Calculated properties

compound	symmetry	case	functional	remark	result
orthorhombic barium metatitanate	-	-1.2% biaxial strain in the (001) plane	GGA-PBEsol	-	maximum first-shell bond length around oxygen 1.964 Å; (001) out-of-plane strain 0.655 %
CrVO4-type PVO<sub>4</sub>	Cmcm, No. 63	-2.25% biaxial strain in the (001) plane	r2SCAN meta-GGA	-	maximum first-shell bond length around oxygen 1.551 Å; (001) out-of-plane strain 2.049 %
orthorhombic WNbO<sub>4</sub>	Pmn2<sub>1</sub>, No. 31	+2.4% biaxial strain in the (001) plane	GGA-PBE	-	maximum first-shell bond length around oxygen 2.101 Å; (001) out-of-plane strain -2.875 %
monoclinic Zn<sub>5</sub>Mg<sub>3</sub>O<sub>8</sub>	Pm, No. 6	+1% uniaxial strain along [001]	r2SCAN meta-GGA	-	maximum first-shell bond length around oxygen 1.994 Å; average transverse strain -0.364 %
monoclinic Sn<sub>3</sub>Sr<sub>2</sub>BaO<sub>6</sub>	C2, No. 5	-3.6% biaxial strain in the (001) plane	r2SCAN meta-GGA	-	maximum first-shell bond length around oxygen 2.553 Å; (001) out-of-plane strain 2.088 %
monoclinic aluminum orthotantalate (AlTaO<sub>4</sub>)	C2/m, No. 12	-1.2% biaxial strain in the (001) plane	GGA-PBEsol	-	maximum first-shell bond length around oxygen 2.150 Å; (001) out-of-plane strain 0.709 %
monoclinic WSnO<sub>5</sub>	Pm, No. 6	+1% biaxial strain in the (001) plane	GGA-PBEsol	-	maximum first-shell bond length around oxygen 2.152 Å; (001) out-of-plane strain -0.137 %
monoclinic ZnMgO<sub>2</sub>	Cm, No. 8	-3% uniaxial strain along [100]	GGA-PBEsol	-	maximum first-shell bond length around oxygen 1.995 Å; average transverse strain 0.974 %
polar orthorhombic hafnium(IV) oxide	Pca2<sub>1</sub>, No. 29	-0.8% uniaxial strain along [010]	GGA-PBEsol	-	maximum first-shell bond length around oxygen 2.218 Å; average transverse strain 0.227 %
TiO2-II	Pbcn	-1% biaxial strain in the (001) plane	GGA-PBEsol	-	maximum first-shell bond length around oxygen 2.061 Å; (001) out-of-plane strain 0.899 %
NbWV2O8	P2/m	-1.5% uniaxial strain along [100]	GGA-PBE	-	maximum first-shell bond length around oxygen 2.030 Å; average transverse strain 0.571 %
sillimanite (Al<sub>2</sub>SiO<sub>5</sub>)	Pnma, No. 62	-	GGA-PBEsol	-	maximum first-shell bond length around oxygen 1.952 Å
monoclinic VTaO<sub>5</sub>	P2/m, No. 10	at 5 GPa	r2SCAN meta-GGA	-	maximum first-shell bond length around oxygen 2.078 Å; volume strain ε<sub>V</sub> -4.667 %
orthorhombic ZrNb<sub>2</sub>O<sub>6</sub>	Immm, No. 71	-0.75% biaxial strain in the (001) plane	GGA-PBE	-	maximum first-shell bond length around oxygen 2.557 Å; (001) out-of-plane strain 0.824 %
monoclinic GaLiSiO<sub>4</sub>	C2/m, No. 12	at 12 GPa	GGA-PBEsol	-	maximum first-shell bond length around oxygen 1.677 Å; volume strain ε<sub>V</sub> -7.159 %
orthorhombic NbRuO<sub>4</sub>	Cmmm, No. 65	-	GGA-PBE	-	maximum first-shell bond length around oxygen 2.046 Å
HfTiO4	Pc	+1.2% uniaxial strain along [010]	GGA-PBE	doubtful: the result may have an error that comes from the set-up or the analysis	maximum first-shell bond length around oxygen 2.184 Å
monoclinic lanthanum lutetium oxide (LaLuO<sub>3</sub>)	P2<sub>1</sub>/m, No. 11	+2.4% biaxial strain in the (100) plane	GGA-PBEsol	-	maximum first-shell bond length around oxygen 2.628 Å; (100) out-of-plane strain -2.643 %
orthorhombic trizinc divanadate (Zn<sub>3</sub>V<sub>2</sub>O<sub>8</sub>)	Cmce, No. 64	+0.8% biaxial strain in the (100) plane	r2SCAN meta-GGA	-	maximum first-shell bond length around oxygen 2.196 Å; (100) out-of-plane strain -0.779 %
monoclinic FeMnLi<sub>2</sub>O<sub>4</sub>	P2, No. 3	-1.5% biaxial strain in the (001) plane, other dimensions held	GGA-PBE	doubtful	maximum first-shell bond length around oxygen 2.208 Å
monoclinic TiZr<sub>2</sub>Pb<sub>3</sub>O<sub>9</sub>	Pm, No. 6	-2% biaxial strain in the (001) plane	GGA-PBEsol	-	maximum first-shell bond length around oxygen 2.306 Å; (001) out-of-plane strain 2.922 %
triclinic sodium orthostannate (Na<sub>4</sub>SnO<sub>4</sub>)	P-1, No. 2	+2% uniaxial strain along [001]	GGA-PBE	-	maximum first-shell bond length around oxygen 2.010 Å; average transverse strain -0.578 %
orthorhombic PIN (Pb<sub>2</sub>InNbO<sub>6</sub>)	Amm2, No. 38	-	GGA-PBE	-	maximum first-shell bond length around oxygen 2.679 Å
monoclinic AlGaSc<sub>2</sub>O<sub>6</sub>	Cm, No. 8	-1.5% uniaxial strain along [100]	GGA-PBEsol	-	maximum first-shell bond length around oxygen 2.245 Å; average transverse strain 0.241 %